Calculated properties

| Compound | Symmetry | Method | Distance to the next valence band [eV] |
|---|---|---|---|
| Ge2SiO6 | Ibam | r2SCAN | 0.13 |
| Ag1 O3 Te1 | No. 14 | r2SCAN | 0.00 |
| Ba3Sn2O7 | I4/mmm | r2SCAN | 0.00 |
| C16H12Cu2HgI4N2S | No. 15 | r²SCAN+rVV10 | 0.00 |
| Br2 F1 Sm1 | No. 160 | r²SCAN+rVV10 | 0.12 |
| Ac3 At1 O4 | No. 123 | r2SCAN | 0.00 |
| KIn(C2O4)2·4H2O | No. 88 | r²SCAN+rVV10 | 0.00 |
| K1 O8 Rh1 Se2 | No. 148 | r2SCAN | 0.31 |
| NaCd2GaS4 | I-42m | r2SCAN | 0.16 |
| Ag1 S3 Sn1 Y1 | No. 11 | r2SCAN | 0.13 |
| Y2WO6 | P2/c | r2SCAN | 0.00 |
| Lu1 Mg1 Rb1 Se3 | No. 63 | r²SCAN+rVV10 | 0.00 |
| Ag2 Cd1 S1 Se3 Si1 | No. 8 | r²SCAN+rVV10 | 0.40 |
| Al2 Br8 Cs1 Cu1 | No. 147 | r²SCAN+rVV10 | 0.00 |
| Na1 O6 Ta1 Y2 | No. 146 | r2SCAN | 0.01 |
| Hf2 In1 O12 P3 | No. 167 | r2SCAN | 0.00 |
| At6 K2 Ti1 | No. 225 | r²SCAN+rVV10 | 0.00 |
| C6H12N2S4 | C2/m | r²SCAN+rVV10 | 0.81 |
| H24 Li2 N8 Te2 | No. 2 | r²SCAN+rVV10 | 0.00 |
| O6 Pb1 Ra1 Ti1 Zr1 | No. 99 | r2SCAN | 0.71 |
| Cd2 Np1 O6 Tl1 | No. 146 | r2SCAN | 0.68 |
| Li2 O3 Ta1 | No. 70 | r2SCAN | 0.30 |
| F1 Se1 | No. 1 | r²SCAN+rVV10 | 0.41 |
| As1 Au1 Fr2 | No. 63 | r²SCAN+rVV10 | 0.98 |